First-principles data

| crystal | case | theory | remark | ¹⁴N isotropic hyperfine coupling constant [MHz] | nitrogen-14 anisotropic hyperfine parameter (A∥ − a)/2 [MHz] | C_Q(¹⁴N) [MHz] | Voronoi spin population of the atom [electrons] |
|---|---|---|---|---|---|---|---|
| w-aluminum nitride | C(N)-Ca(Al), charge -1, spin 1/2, about C3v symmetry, nucleus: N with 3 Al at 1.82 to 1.84 Å and 1 Ca at 2.19 Å, 3.59 Å from the atom with the most spin, mean of 3 alike | PBEsol on HSE06 geometries | - | 0.41 | 0.39 | -1.07 | 0.006 |
| zinc blende boron nitride | Mg(B)-V(B), charge -1, spin 1/2, about C1 symmetry, nucleus: N with 3 B at 1.48 to 1.51 Å, 2.8 Å from the atom with the most spin | PBEsol on HSE06 geometries | the ground state is unsure | 23.5 | 13.3 | -0.90 | 0.253 |